At the PET-OMat-S (machine-learned potential) level, As4 Cd1 Sn2 Zn1 [I-4] (at 4.5 GPa) (remark: without LO-TO splitting) shows a highest optical phonon frequency at Γ of 242 cm-1.

According to DFT (r2SCAN), B2 Fe1 Mn2 [Cmmm] (remark: without LO-TO splitting) has a highest optical phonon frequency at Γ of 820 cm-1.

At the r2SCAN+D3(BJ) level, HfZrTiS6 [P312] (on the lattice of HfZrTiSe6) (remark: without LO-TO splitting) shows a highest optical phonon frequency at Γ of 318 cm-1.

According to MACE-MPA-0 (machine-learned potential), Pd2 Rh1 Sn1 [P4/mmm] (on the lattice of RhNi2Sn) (remark: without LO-TO splitting) has a highest optical phonon frequency at Γ of 294 cm-1.

At the SevenNet-l3i5 (machine-learned potential) level, SrAuAs [P-6m2] (remark: without LO-TO splitting) shows a highest optical phonon frequency at Γ of 151 cm-1.

At the DFT (PBEsol) level, Co1 In1 [Pm-3m] (remark: without LO-TO splitting) shows a highest optical phonon frequency at Γ of 209 cm-1.

According to DFT (PBEsol), Ga1 In3 N4 [I-42m] (remark: without LO-TO splitting) has a highest optical phonon frequency at Γ of 605 cm-1.

According to PET-OMAD-S (machine-learned potential), Au1 Pd2 Zn1 [I4/mmm] (remark: without LO-TO splitting) has a highest optical phonon frequency at Γ of 199 cm-1.

According to DFT (PBEsol), Cs1 I6 Rb2 Y1 [R3] (remark: without LO-TO splitting) has a highest optical phonon frequency at Γ of 157 cm-1.

At the DFT (PBEsol) level, Cu1 La3 Se7 Sn1 [P63] (+2.4% biaxial strain in the (0001) plane) (remark: without LO-TO splitting) shows a highest optical phonon frequency at Γ of 260 cm-1.

According to DFT (r2SCAN), Ag1 Sn4 [I4/mmm] (remark: without LO-TO splitting) has a highest optical phonon frequency at Γ of 108 cm-1.

According to DFT (PBEsol), In1 O1 Sc1 Y2 [P4/mmm] (remark: without LO-TO splitting) has a highest optical phonon frequency at Γ of 415 cm-1.

At the HSE03 level, In1 O1 Sr3 [Pm-3m] (+2% biaxial strain in the (001) plane) (remark: without LO-TO splitting) shows a highest optical phonon frequency at Γ of 262 cm-1.

At the DFT (r2SCAN) level, Pd1 V8 [I4/mmm] (remark: without LO-TO splitting) shows a highest optical phonon frequency at Γ of 332 cm-1.

According to DFT (r2SCAN), AuCu2Zn [P4/mmm] (remark: without LO-TO splitting) has a highest optical phonon frequency at Γ of 204 cm-1.

At the DFT (PBEsol) level, B3 Cs1 S5 [P1] (remark: without LO-TO splitting) shows a highest optical phonon frequency at Γ of 955 cm-1.